formula & symmetry & system & theory & remark & result \\
\hline
rhombohedral NbC & R3m & - & DFT (PBEsol) & - & density of states within about 0.4 eV of the Fermi energy 0.485 states/eV per atom \\
Ti & P6/mmm & -0.8% biaxial strain in the (11-20) plane & GFN1-xTB (tight binding) & without LO-TO splitting & highest optical phonon frequency at Γ 284 cm⁻¹ \\